Simulation summary

When the calcium tin titanium oxide CaSnTi2O6 in #123 is calculated with PBEsol+U (remark: doubtful), the hole mass (harmonic mean over directions) is 0.783 m_e. We ran PBE on the yttrium nickel phosphide YNi2P2 in #139 and found that its formation energy is -1.03 eV per atom. When RuMoSr2Ba2O8 in #38 (-2% biaxial strain in the (001) plane) is calculated with r2SCAN, the calculated smallest direct gap is 0.674 eV. We ran PBE on Ti4BNS2 in #164 (remark: doubtful: it includes the strain energy of another functional's geometry) and found that its formation energy is -1.34 eV per atom. We ran r2SCAN on the tungsten titanium ruthenium oxide WTiRu2O8 in #10 (-0.75% uniaxial strain along [001]) and found that its density of states within about 0.4 eV of the Fermi level is 0.523 states/eV per atom, its energy relative to the unstrained cell is 0.328 meV/atom and its uniaxial stress, positive in tension is -0.918 GPa. When PbAl2TiO6 in P4/mmm (at 5 GPa) is calculated with mBJ (remark: doubtful), the mean electron effective mass is 1.09 electron masses. We ran GFN1-xTB (tight binding) on SnSi2 in I4/mmm and found that its energy relative to the C2/m structure is 145.2 meV/atom. We ran PBE on the tin telluride SnTe in #225 (on the lattice of GeTe) and found that its bulk modulus is 88 GPa. Experimentally, unstrained SnTe (rock-salt, Fm-3m) has a bulk modulus of 42 GPa. When the scandium iron tin carbide ScFe5Sn2C2 in #139 is calculated with r2SCAN (remark: not the ground state), the net magnetic moment is 1.20 μB per atom. When intermetallic Ru3Ni in #47 is calculated with PBE, the volume is 13.2 Å³ per atom. We ran PBE on the magnesium copper oxide MgCuO2 in #6 and found that its net magnetic moment is 0.17 μB per atom. When the barium calcium chromium oxide BaCaCr2O6 in #123 (spins alternating (001) planes) is calculated with r²SCAN+rVV10, the density of states within about 0.2 eV of the Fermi level is 0.598 states/eV per atom and the largest spin moment on one atom is 1.928 μB. When the manganese zinc telluride MnZnTe2 in #115 is calculated with PBEsol, the lattice constant a is 4.285 Å, the lattice constant c is 6.193 Å, the density is 5.485 g/cm³, the mean distance to the nearest neighbour is 2.638 Å, the shortest distance from Te to its first shell of neighbours is 2.633 Å and the longest distance from Te to its first shell of neighbours is 2.653 Å. We ran r2SCAN on Cd4S2SeTe in #47 and found that its volume is 23.1 Å³ per atom. When a free-standing 2D crystal of gallium sulfide GaS is calculated with PW91, the hole mass (harmonic mean over directions) is 3.114 m_e. We ran PBEsol on the barium aluminum hafnium oxide BaAl2HfO6 in #123 and found that its mean electron effective mass is 0.53 electron masses. We ran PBEsol on HfSiO4 in #69 (-2.4% uniaxial strain along [010]) and found that its hole mass (harmonic mean over directions) is 1.815 m_e, its energy relative to the unstrained cell is 2.248 meV/atom and its uniaxial stress, positive in tension is -1.194 GPa. When GeSi5C6 in #156 is calculated with PBEsol, the lattice constant a is 3.102 Å, the lattice constant c is 15.24 Å, the density is 3.728 g/cm³, the mean distance to the nearest neighbour is 1.892 Å, the shortest distance from C to its first shell of neighbours is 1.883 Å and the longest distance from C to its first shell of neighbours is 1.983 Å. We ran PBEsol on AlGaAs2 in P-4m2 (+1.6% biaxial strain in the (001) plane) (remark: doubtful) and found that its static dielectric constant is 14.2. When ordered Hg0.5Zn0.5S in #8 (+1.6% biaxial strain in the (001) plane, other dimensions held) is calculated with HSE06@PBE, the calculated band gap is 1.38 eV. When WTiCN in #160 (at 6 GPa) is calculated with MS2, the volume is 9.8 Å³ per atom. We ran PBE on Zn3SSeTe in #156 (+0.75% biaxial strain in the (0001) plane) and found that its strain normal to the (0001) plane is -0.438 %. When the indium tungsten oxide In6WO12 in #148 (+0.5% uniaxial strain along [1-100]) is calculated with PBEsol, the energy relative to the unstrained cell is 0.127 meV/atom and the uniaxial stress, positive in tension is 0.754 GPa. When intermetallic FeCo2Sn3 in #65 is calculated with PBE (remark: doubtful), the volume is 17.9 Å³ per atom.